First-principles data

With r²SCAN, we obtain for Mg4MnB10 (P6/mmm) a bulk resistivity times mean free path along the axis where the product is largest of 71.3 ×10⁻¹⁶ Ω m².
Calculations on orthorhombic Al<sub>4</sub>NiPdSr<sub>2</sub> (Amm2, no. 38) with r²SCAN yield a bulk resistivity times mean free path along the axis where the product is largest of 23.0 ×10⁻¹⁶ Ω m².
Calculations on tetragonal Co<sub>2</sub>MnNPt (P4/mmm, no. 123) with r²SCAN yield a bulk resistivity times mean free path along the axis where the product is largest of 16.1 ×10⁻¹⁶ Ω m² and a spin polarization of the current of 13 %.
Calculations on hexagonal AlNdNi (P-62m, no. 189) with r²SCAN yield a bulk resistivity times mean free path along the axis where the product is largest of 27.2 ×10⁻¹⁶ Ω m².
With r²SCAN, we obtain for monoclinic Ni<sub>7</sub>Si<sub>4</sub>Y<sub>3</sub> (C2/m, no. 12) a bulk resistivity times mean free path along the axis where the product is largest of 32.2 ×10⁻¹⁶ Ω m².
Calculations on Ti2NbMn (P4/mmm) with r²SCAN yield a bulk resistivity times mean free path along the axis where the product is largest of 16.9 ×10⁻¹⁶ Ω m².
Calculations on LaOsGeSi (P21/m) with r²SCAN yield a bulk resistivity times mean free path along the axis where the product is largest of 31.5 ×10⁻¹⁶ Ω m².
With r²SCAN, we obtain for orthorhombic PdRu<sub>6</sub>V<sub>5</sub> (Immm, no. 71) a bulk resistivity times mean free path along the axis where the product is largest of 20.9 ×10⁻¹⁶ Ω m² and a spin polarization of the current of 17 %.
Calculations on orthorhombic Nb<sub>2</sub>PtTi (Ama2, no. 40) with r²SCAN yield a bulk resistivity times mean free path along the axis where the product is largest of 19.3 ×10⁻¹⁶ Ω m².
Calculations on hexagonal CaSnZn (P6<sub>3</sub>mc, no. 186) with r²SCAN yield a bulk resistivity times mean free path along the axis where the product is largest of 163 ×10⁻¹⁶ Ω m².
Calculations on tetragonal GaIr<sub>4</sub>Si<sub>3</sub>Sr<sub>2</sub> (P-4m2, no. 115) with r²SCAN yield a bulk resistivity times mean free path along the axis where the product is largest of 32.8 ×10⁻¹⁶ Ω m².
Calculations on monoclinic CaIn<sub>2</sub>SnTe<sub>4</sub> (P2/m, no. 10) with r²SCAN+rVV10 yield a bulk resistivity times mean free path along the axis where the product is largest of 43.7 ×10⁻¹⁶ Ω m².
With r²SCAN, we obtain for tetragonal CrSiV<sub>2</sub> (P4<sub>2</sub>/mmc, no. 131) a bulk resistivity times mean free path along the axis where the product is largest of 25.1 ×10⁻¹⁶ Ω m².
With r²SCAN, we obtain for YZnGa (Immm) a bulk resistivity times mean free path along the axis where the product is largest of 17.9 ×10⁻¹⁶ Ω m².
Calculations on orthorhombic Ca<sub>2</sub>RhSi<sub>3</sub> (Fmmm, no. 69) with r²SCAN yield a bulk resistivity times mean free path along the axis where the product is largest of 64.3 ×10⁻¹⁶ Ω m².
With r²SCAN, we obtain for monoclinic AgCoSe<sub>2</sub> (C2/m, no. 12) a bulk resistivity times mean free path along the axis where the product is largest of 899 ×10⁻¹⁶ Ω m².
Calculations on monoclinic CLa (C2/m, no. 12) with r²SCAN+rVV10 yield a bulk resistivity times mean free path along the axis where the product is largest of 32.3 ×10⁻¹⁶ Ω m².
With r²SCAN, we obtain for hexagonal Ag<sub>3</sub>In<sub>2</sub>Sr (P6<sub>3</sub>/mmc, no. 194) a bulk resistivity times mean free path along the axis where the product is largest of 20.6 ×10⁻¹⁶ Ω m².
With r²SCAN+rVV10, we obtain for orthorhombic Ag<sub>3</sub>Cl<sub>8</sub>Ru (C222, no. 21) a bulk resistivity times mean free path along the axis where the product is largest of 458 ×10⁻¹⁶ Ω m² and a spin polarization of the current of 7 %.
With r²SCAN, we obtain for trigonal Bi<sub>2</sub>HfP<sub>2</sub>Zr<sub>3</sub> (P3m1, no. 156) a bulk resistivity times mean free path along the axis where the product is largest of 56.0 ×10⁻¹⁶ Ω m².
Calculations on Ta3Mo4Cr (P4/mmm) with r²SCAN yield a bulk resistivity times mean free path along the axis where the product is largest of 11.7 ×10⁻¹⁶ Ω m².
With r²SCAN+U, we obtain for rhombohedral Mn<sub>7</sub>O<sub>12</sub>Pr (R-3, no. 148) a bulk resistivity times mean free path along the axis where the product is largest of 72.3 ×10⁻¹⁶ Ω m² and a spin polarization of the current of 100 %.
With r²SCAN, we obtain for tetragonal Ca<sub>5</sub>MgZn (P4/mmm, no. 123) a bulk resistivity times mean free path along the axis where the product is largest of 38.9 ×10⁻¹⁶ Ω m² and a spin polarization of the current of -20 %.
With r²SCAN, we obtain for Y2NiAu3Al4 (P-4m2) a bulk resistivity times mean free path along the axis where the product is largest of 19.9 ×10⁻¹⁶ Ω m².
Calculations on Ag3Ga2Al2 (C2/m) with r²SCAN yield a bulk resistivity times mean free path along the axis where the product is largest of 19.5 ×10⁻¹⁶ Ω m².
Calculations on DyRu2P2 (I4/mmm) with r²SCAN yield a bulk resistivity times mean free path along the axis where the product is largest of 19.7 ×10⁻¹⁶ Ω m².
With r²SCAN, we obtain for trigonal In<sub>6</sub>Pd<sub>2</sub>Rh (P-3m1, no. 164) a bulk resistivity times mean free path along the axis where the product is largest of 10.6 ×10⁻¹⁶ Ω m².
Calculations on tetragonal Hf<sub>2</sub>IrTa<sub>2</sub> (I4/mmm, no. 139) with r²SCAN yield a bulk resistivity times mean free path along the axis where the product is largest of 21.3 ×10⁻¹⁶ Ω m².
With r²SCAN, we obtain for tetragonal PdPt<sub>3</sub>Zn<sub>4</sub> (I4/mmm, no. 139) a bulk resistivity times mean free path along the axis where the product is largest of 15.5 ×10⁻¹⁶ Ω m².
Calculations on orthorhombic MgNiSi<sub>3</sub> (Cmmm, no. 65) with r²SCAN yield a bulk resistivity times mean free path along the axis where the product is largest of 63.7 ×10⁻¹⁶ Ω m².
Calculations on Cr3NiAs4 (P2/m) with r²SCAN yield a bulk resistivity times mean free path along the axis where the product is largest of 29.7 ×10⁻¹⁶ Ω m² and a spin polarization of the current of 26 %.
With r²SCAN, we obtain for tetragonal PdRh<sub>4</sub>Ta<sub>5</sub> (P4/mmm, no. 123) a bulk resistivity times mean free path along the axis where the product is largest of 10.6 ×10⁻¹⁶ Ω m².